According to rev-vdW-DF2, the band of the bend of SiH bonded to Ge and two Si (the higher in wavenumber of 2 such; one mode per cell) at the reacting site before the step H* + Cl* → HCl(g) (at the two atoms of one dimer (Si-H and Ge-Cl)) on Si(001)-2×1 without spectator adsorbates (cell area 2.4 nm²) (remark: not checked against measurements) has an I_IR per cell (E ⊥ surface) of 0.0 km/mol.
At the PBEsol level, the band of the antisymmetric Hf-Cl stretch of Cl bonded to Hf (one mode per cell) at the reacting site after the step N-H* + HfCl4 → N-HfCl3* + HCl on SiO2(101) (α-cristobalite, 4.9 NH2/nm²) (cell area 1.6 nm²) (remark: not checked against measurements; one of several forms of this termination; the product may have lower forms; less sure, as it couples to atoms that were held) shows an I_IR per cell (E ⊥ surface) of 5.0 km/mol.